{"compound": "K2SCl4Br2", "space_group": "I4/m, no. 87", "method": "DFT-r2SCAN", "lattice parameter a [Å]": 6.996, "cell length c [Å]": 10.16, "density ρ [g cm⁻³]": 2.752, "average nearest-neighbor distance ⟨dNN⟩ [Å]": 2.592, "mean shortest distance from Br to any other atom [Å]": 2.502}
{"compound": "CuNb2CS2", "space_group": "P3m1, no. 156", "method": "TM", "DOS within ~0.2 eV of EF [states/eV per atom]": 0.276}